{"compound": "Ga₂Pt₄VZr", "space_group": "P-3m1, No. 164", "system": "2:2 superlattice", "method": "PET-OMat-S (machine-learned potential)", "shear modulus (Hill average) [GPa]": 41.75, "Young's modulus (Hill average) [GPa]": 116.1, "Poisson's ratio (Hill average)": 0.390, "longitudinal speed of sound in a polycrystal [km/s]": 4.207, "transverse speed of sound in a polycrystal [km/s]": 1.784, "elastic Debye temperature [K]": 234.4}
{"compound": "CuCo₃", "space_group": "Imm2, No. 44", "method": "MACE-MPA-0 (machine-learned potential)", "shear modulus (Hill average) [GPa]": 77.05, "Young's modulus (Hill average) [GPa]": 202.1, "highest zone-centre vibration of the computed cell [cm⁻¹]": 263.7, "Poisson's ratio (Hill average)": 0.312, "longitudinal speed of sound in a polycrystal [km/s]": 5.610, "transverse speed of sound in a polycrystal [km/s]": 2.934}
{"compound": "Al₄PtRh₂", "space_group": "R-3m, No. 166", "method": "PET-OMat-S (machine-learned potential)", "shear modulus (Hill average) [GPa]": 73.65, "Young's modulus (Hill average) [GPa]": 191.3, "elastic constant C11 [GPa]": 269.4, "elastic constant C12 [GPa]": 109.1, "elastic constant C13 [GPa]": 107.7, "elastic constant C33 [GPa]": 241.1}
{"compound": "Fe₂W₂ScLa", "space_group": "Pmna, No. 53", "system": "2:2 superlattice", "method": "SevenNet-0 (machine-learned potential)", "remark": "doubtful: it relaxed to a cell whose proportions differ from the given one's by over 8%", "shear modulus (Hill average) [GPa]": 26.95, "Young's modulus (Hill average) [GPa]": 75.09, "Poisson's ratio (Hill average)": 0.393, "longitudinal speed of sound in a polycrystal [km/s]": 3.875, "transverse speed of sound in a polycrystal [km/s]": 1.626, "elastic Debye temperature [K]": 208.9}
{"compound": "Pt₆CoFe", "space_group": "Fm-3m, No. 225", "system": "1:1 superlattice", "method": "PBEsol", "shear modulus (Hill average) [GPa]": 99.64, "Young's modulus (Hill average) [GPa]": 265.0, "Poisson's ratio (Hill average)": 0.330, "longitudinal speed of sound in a polycrystal [km/s]": 4.567, "transverse speed of sound in a polycrystal [km/s]": 2.302, "elastic Debye temperature [K]": 317.4}
{"compound": "Zn₂C", "space_group": "Fm-3m, No. 225", "method": "PBEsol+D3", "shear modulus (Hill average) [GPa]": 70.93, "Young's modulus (Hill average) [GPa]": 180.8, "elastic constant C11 [GPa]": 301.7, "elastic constant C12 [GPa]": 49.51, "elastic constant C44 [GPa]": 47.29, "Poisson's ratio (Hill average)": 0.274}
{"compound": "PtNiSrGe", "space_group": "P2/m, No. 10", "system": "1:1 superlattice", "method": "PET-OMat-S (machine-learned potential)", "shear modulus (Hill average) [GPa]": 28.11, "Young's modulus (Hill average) [GPa]": 74.67, "Poisson's ratio (Hill average)": 0.328, "longitudinal speed of sound in a polycrystal [km/s]": 3.684, "transverse speed of sound in a polycrystal [km/s]": 1.862, "elastic Debye temperature [K]": 224.6}
{"compound": "ordered TiTa₀.₅Nb₀.₅Bi", "space_group": "P4mm, No. 99", "system": "1:1 superlattice", "method": "SevenNet-0 (machine-learned potential)", "shear modulus (Hill average) [GPa]": 36.84, "Young's modulus (Hill average) [GPa]": 99.20, "highest zone-centre vibration of the computed cell [cm⁻¹]": 184.3, "Poisson's ratio (Hill average)": 0.346, "longitudinal speed of sound in a polycrystal [km/s]": 3.803, "transverse speed of sound in a polycrystal [km/s]": 1.845}
{"compound": "SnAlAg₂Co₄", "space_group": "P4/mmm, No. 123", "system": "1:1 superlattice", "method": "MACE-MPA-0 (machine-learned potential)", "remark": "doubtful: it relaxed to a cell whose proportions differ from the given one's by over 8%", "shear modulus (Hill average) [GPa]": 37.46, "Young's modulus (Hill average) [GPa]": 102.5, "elastic constant C11 [GPa]": 207.6, "elastic constant C12 [GPa]": 50.90, "elastic constant C13 [GPa]": 132.1, "elastic constant C33 [GPa]": 142.3}
{"compound": "Ru₂V₅Ta₅", "space_group": "Pmma, No. 51", "system": "2:2 superlattice", "method": "PET-MAD-S 1.6 (machine-learned potential)", "shear modulus (Hill average) [GPa]": 79.29, "Young's modulus (Hill average) [GPa]": 207.3, "Poisson's ratio (Hill average)": 0.307, "longitudinal speed of sound in a polycrystal [km/s]": 4.814, "transverse speed of sound in a polycrystal [km/s]": 2.538, "elastic Debye temperature [K]": 340.2}
{"compound": "Al₂MgSe₂S₂", "space_group": "P-4, No. 81", "system": "2:2 superlattice", "method": "PBEsol", "shear modulus (Hill average) [GPa]": 20.06, "Young's modulus (Hill average) [GPa]": 51.28, "Poisson's ratio (Hill average)": 0.278, "longitudinal speed of sound in a polycrystal [km/s]": 4.616, "transverse speed of sound in a polycrystal [km/s]": 2.560, "elastic Debye temperature [K]": 297.4}
{"compound": "Bi₂O₃", "space_group": "P-3m1, No. 164", "method": "BLYP", "shear modulus (Hill average) [GPa]": 29.30, "Young's modulus (Hill average) [GPa]": 80.74, "elastic constant C11 [GPa]": 166.9, "elastic constant C12 [GPa]": 99.49, "elastic constant C13 [GPa]": 83.00, "elastic constant C33 [GPa]": 136.9, "observed": "Bi2O3 (β (tetragonal)): Young's modulus 90 GPa (490 nm film on fused quartz, (021) oriented, nanoindentation)"}